formula	case	method	remark	core-level F 1s binding energy (from the Fermi level, calibrated to one measured line) [eV]
bare Cu(111) surface	F atom (in F5Mo; bonded to Mo, and to Cu of the surface; F-Mo 2.04 Å, F-surface Cu 2.09 Å; one of 2 alike) of the adsorbed product of the step MoF6 → MoF5* + F*, coverage 1.14 per nm²	RPBE ΔSCF on r2SCAN+rVV10 geometries	its lab check passed, but had no case like this; may be in another magnetic state; the product may have lower forms	682.99